{"compound": "a-Al2O3 functionalized with OH at 7.2 groups/nm²", "system": "Cl atom (bonded to Hf; accepting an H bond from O) of intact adsorbed HfCp2Cl2, θ = 0.90 nm⁻²", "method": "r2SCAN+rVV10", "remark": "one small patch, and a learned potential made the glass; the surface is metastable, as it has a lower form", "interatomic distance between bonded Cl and Hf atoms [Å]": 2.59, "H···A contact length of the accepted hydrogen bond (D = O) [Å]": 2.16, "z − z(top heavy atom of the adsorbate-free surface) [Å]": 1.6}
{"compound": "bare Mo(110)", "system": "Cl atom (bonded to Hf, and to 3 Mo of the surface; one of 2 alike) of intact adsorbed HfCp2Cl2, coverage 0.89 per nm²", "method": "r2SCAN+rVV10", "remark": "at best metastable, as a reacted form is lower", "interatomic distance between bonded Cl and Hf atoms [Å]": 2.69, "shortest adsorbate–surface Cl–Mo distance [Å]": 2.51, "length of the longest bond from chlorine to surface molybdenum [Å]": 2.92, "z − z(top heavy atom of the adsorbate-free surface) [Å]": 2.1}
{"compound": "pristine monoclinic ZrO2(-111)", "system": "Cl atom (bonded to Hf, and to Zr of the surface; one of 2 alike) of intact adsorbed HfCl4, θ = 0.75 nm⁻²", "method": "r2SCAN+rVV10", "remark": "partly dissociated, with a bond stretched by over 18%", "interatomic distance between bonded Cl and Hf atoms [Å]": 2.53, "adsorbate–surface Cl–Zr bond length [Å]": 2.80, "z − z(top heavy atom of the adsorbate-free surface) [Å]": 1.7}
{"compound": "chlorinated monoclinic HfO2(-111), with 2.3 terminal Cl and 6.9 bridging Cl per nm²", "system": "surface Cl atom (bonded to Hf; level with the surface's top heavy atom; one of 3 alike)", "method": "r2SCAN+rVV10", "interatomic distance between bonded Cl and Hf atoms [Å]": 2.42}
{"compound": "Si(111), with one F on each top Si atom", "system": "Cl atom (in Cl3Hf; bonded to Hf; one of 3 alike) of reacted HfCl4 (split into Cl3FHf (with F from the slab, on F) and Cl (on Si)), coverage 0.87 per nm²", "method": "r2SCAN+rVV10", "remark": "an idealized termination; other products may be lower", "interatomic distance between bonded Cl and Hf atoms [Å]": 2.31, "z − z(top heavy atom of the adsorbate-free surface) [Å]": 2.5}
{"compound": "a-SiO2 functionalized with OH at 4.1 groups/nm²", "system": "Cl atom (bonded to Hf; accepting an H bond from O; one of 4 alike) of intact adsorbed HfCl4, θ = 0.69 nm⁻²", "method": "r2SCAN+rVV10", "remark": "one small patch, and a learned potential made the glass; the surface is metastable, as it has a lower form", "interatomic distance between bonded Cl and Hf atoms [Å]": 2.44, "H···A contact length of the accepted hydrogen bond (D = O) [Å]": 2.35, "z − z(top heavy atom of the adsorbate-free surface) [Å]": -0.1}
{"compound": "AlN(10-10) with one NH2 on each surface Al atom and one H on each surface N atom", "system": "Cl atom (bonded to Hf; one of 4 alike) of intact adsorbed HfCl4, θ = 1.08 nm⁻²", "method": "r2SCAN+rVV10", "interatomic distance between bonded Cl and Hf atoms [Å]": 2.36, "z − z(top heavy atom of the adsorbate-free surface) [Å]": 3.2}
{"compound": "a-InGaZnO4 functionalized with OH at 6.9 groups/nm²", "system": "Cl atom (in Cl2Hf; bonded to Hf; one of 2 alike) of the adsorbed product of the step O-H* + O-HfCl3* → (O)2HfCl2* + HCl (earlier: HfCl4 binds at O-H and loses Cl as HCl), θ = 0.86 nm⁻²", "method": "r2SCAN+rVV10", "remark": "one small patch, and a learned potential made the glass; the surface is metastable, as it has a lower form; the product may have lower forms", "interatomic distance between bonded Cl and Hf atoms [Å]": 2.35, "z − z(top heavy atom of the adsorbate-free surface) [Å]": 3.0}
{"compound": "uncovered (0001) face of ruthenium", "system": "Cl atom (bonded to Hf) of intact adsorbed HfCl4, θ = 0.99 nm⁻²", "method": "r2SCAN+rVV10", "interatomic distance between bonded Cl and Hf atoms [Å]": 2.34, "z − z(top heavy atom of the adsorbate-free surface) [Å]": 3.9}
{"compound": "clean (101) face of TiO2 in the anatase structure", "system": "Cl atom (in Cl3Hf; bonded to Hf) of the adsorbed product of the step HfCl4 → HfCl3* + Cl*, θ = 0.86 nm⁻²", "method": "r2SCAN+rVV10", "remark": "the product may have lower forms", "interatomic distance between bonded Cl and Hf atoms [Å]": 2.34, "z − z(top heavy atom of the adsorbate-free surface) [Å]": 2.9}
{"compound": "NH2/NH-terminated a-Si3N4 (4.3 NH2 nm⁻², 4.3 NH nm⁻²)", "system": "Cl atom (bonded to Hf; one of 4 alike) of intact adsorbed HfCl4, θ = 0.86 nm⁻²", "method": "r2SCAN+rVV10", "remark": "one small patch, and a learned potential made the glass; the surface is metastable, as it has a lower form", "interatomic distance between bonded Cl and Hf atoms [Å]": 2.45, "z − z(top heavy atom of the adsorbate-free surface) [Å]": 0.7}